With PBE0-D3(BJ)//ωB97X-D3(BJ), we obtain for the precursor complex in the gas-phase ligand metathesis of Ta(CH3)3Cl2 with GeH4 giving TaH(CH3)3Cl and GeH3Cl (multiplicity = 1) (remark: not checked against measurements) a relative enthalpy at 298 K (vs. separated reactants) of -5.7 kJ mol⁻¹.

Calculations on the product complex of the gas-phase reaction Hf(CH3O)(MeCp)2(CH3) + SiH(NH2)3 → HfH(CH3O)(MeCp)(CH3) + Si(NH2)3(cyclo[C(CH3)CHCHCHCH]) (singlet; second reactant: a molecular model of a hydride on nitride; surface modeled: silicon nitride) with PBE0-D3(BJ)//ωB97X-D3(BJ) (remark: not checked against measurements) yield a relative enthalpy at 298 K (vs. separated reactants) of 71.7 kJ mol⁻¹.

With r²SCAN-D4//ωB97X-D3(BJ), we obtain for the reactant complex of the gas-phase protolysis Cu(hfac)(vtms) + H2O2 → Cu(vtms)(OOH) + Hhfac (singlet; Hhfac: hexafluoroacetylacetone (enol), hfac: hexafluoroacetylacetonate, vtms: vinyltrimethylsilane, SiC5H12) (remark: not checked against measurements) a relative enthalpy at 298 K (vs. separated reactants) of -35.5 kJ mol⁻¹.

With PBE0-D3(BJ)//ωB97X-D3(BJ), we obtain for the reactant complex of the gas-phase protolysis Ir(Me-amd)(CO)2 + HCOOH → Ir(HCOO)(CO)2 + HMe-amd (singlet; HMe-amd: N,N'-dimethylacetamidine, Me-amd: N,N'-dimethylacetamidinate) (remark: not checked against measurements) a relative enthalpy at 298 K (vs. separated reactants) of -42.3 kJ mol⁻¹.

Calculations on an intermediate of the gas-phase ligand exchange SnCl2 + BBr3 → SnBrCl + BBr2Cl (singlet, with both the old and the new bonds) with PBE0-D3(BJ)//ωB97X-D3(BJ) (remark: not checked against measurements) yield a relative enthalpy at 298 K (vs. separated reactants) of -45.9 kJ mol⁻¹.

With PBE0-D3(BJ)//ωB97X-D3(BJ), we obtain for the gas-phase reactant complex (RC) in which (CH3)2NNH2 meets Cu(acac)2 ahead of protolytic exchange to Cu(CH3N(CH3)NH)(acac) + Hacac (doublet; Hacac: acetylacetone (enol), acac: acetylacetonate) (remark: not checked against measurements) a relative enthalpy at 298 K (vs. separated reactants) of -52.3 kJ mol⁻¹.

With PW6B95-D3(BJ)//ωB97X-D3(BJ), we obtain for an intermediate of the gas-phase oxidative addition Rh(EtCp) + SiH2Cl2 → RhH(SiHCl2)(EtCp) (triplet, with both the old and the new bonds) (remark: not checked against measurements) a relative enthalpy at 298 K (vs. separated reactants) of -131.4 kJ mol⁻¹.

With r²SCAN-D4//ωB97X-D3(BJ), we obtain for the reactant-complex minimum on the gas-phase potential energy surface for the silylation CoCl2 + Si2H6 → Co(SiH3)Cl + SiH3Cl (2S + 1 = 4) (remark: not checked against measurements) a relative enthalpy at 298 K (vs. separated reactants) of -47.8 kJ mol⁻¹.

With PBE0-D3(BJ)//ωB97X-D3(BJ), we obtain for an intermediate of the gas-phase ligand exchange Ni(Me-amd)2 + AlH3 → NiH(Me-amd) + AlH2(Me-amd) (singlet, with both the old and the new bonds; Me-amd: N,N'-dimethylacetamidinate) (remark: not checked against measurements; spin-contaminated) a relative enthalpy at 298 K (vs. separated reactants) of -221.2 kJ mol⁻¹.

With PBE0-D3(BJ)//ωB97X-D3(BJ), we obtain for the precursor complex in the gas-phase ligand metathesis of InF3 with SiH2Cl2 giving InHF2 and SiHCl2F (multiplicity = 1) (remark: not checked against measurements) a relative enthalpy at 298 K (vs. separated reactants) of -56.9 kJ mol⁻¹.

Calculations on the reactant complex of the gas-phase abstraction Ni(Me-amd)2 + OH → Ni(CH3NC(CH3)NCH2)(Me-amd) + H2O (doublet; Me-amd: N,N'-dimethylacetamidinate) with PW6B95-D3(BJ)//ωB97X-D3(BJ) (remark: not checked against measurements) yield a relative enthalpy at 298 K (vs. separated reactants) of -150.8 kJ mol⁻¹.

Calculations on the entrance-channel complex of the gas-phase MoOCl4 + SiH3OSiOSiH3 → MoO(SiCl(OSiH3)2)Cl3 reaction (singlet; second reactant: a molecular model of a twofold Si, which is a silylene; surface modeled: silica) with r²SCAN-D4//ωB97X-D3(BJ) (remark: not checked against measurements) yield a relative enthalpy at 298 K (vs. separated reactants) of -52.0 kJ mol⁻¹.

Calculations on an intermediate complex in the ligand exchange Zr(CH3)2F2 + Al(CH3)3 → Zr(CH3)3F + Al(CH3)2F in the gas phase (S = 0, new bonds formed and old bonds not yet broken) with PW6B95-D3(BJ)//ωB97X-D3(BJ) (remark: not checked against measurements) yield a relative enthalpy at 298 K (vs. separated reactants) of -84.2 kJ mol⁻¹.

Calculations on the reactant-complex minimum on the gas-phase potential energy surface for the oxidative addition MoCl4 + Cl2 → MoCl6 (on the triplet surface) with PBE0-D3(BJ)//ωB97X-D3(BJ) (remark: not checked against measurements) yield a relative enthalpy at 298 K (vs. separated reactants) of -14.0 kJ mol⁻¹.

Calculations on the pre-reaction complex of the gas-phase ligand exchange VCl4 + SiH3N(CH3)2 → V(N(CH3)2)Cl3 + SiH3Cl (multiplicity: doublet) with PW6B95-D3(BJ)//ωB97X-D3(BJ) (remark: not checked against measurements) yield a relative enthalpy at 298 K (vs. separated reactants) of -50.0 kJ mol⁻¹.

Calculations on the precursor complex in the gas-phase ligand metathesis of Ti(CH3)Cl3 with AlI3 giving TiCl3I and Al(CH3)I2 (multiplicity = 1) with PW6B95-D3(BJ)//ωB97X-D3(BJ) (remark: not checked against measurements) yield a relative enthalpy at 298 K (vs. separated reactants) of -66.4 kJ mol⁻¹.